Simulation summary

Formula	Symmetry	Functional	Remark	Formation energy from the elements [eV atom⁻¹]
K₂Li₂ZrSe₄	#21	PET-OMAD-S (machine-learned potential)	-	-1.26
ordered MgCuAs₀.₇₅P₀.₂₅	#107	rMS-RPBEl	-	-0.39
Zn₆S₃Te₂Se	#5	PET-OMat-S (machine-learned potential)	-	-0.64
FeNiZn₂	#123	GGA-PBEsol	-	-0.12
LiTlRuH₆	#149	GGA-PBEsol	-	-0.03
ordered Sn₀.₆Ge₀.₁Si₀.₃	#160	HSE	-	0.16
Zr₂GaSi₂	#15	r²SCAN	-	-0.72
ordered ZnS₀.₆Se₀.₄	#160	HSE	doubtful: it includes the strain energy of another functional's geometry	-0.92
Mn₂FeOsSi₈	#139	HSE	-	0.02
ordered PbCdS₁.₅Te₀.₅	#6	LDA	-	-0.45
ordered In₀.₅Al₂.₅N₂As	#146	GGA-PBEsol	-	-0.68
Sr₄PbTe₅	#87	LDA	-	-1.48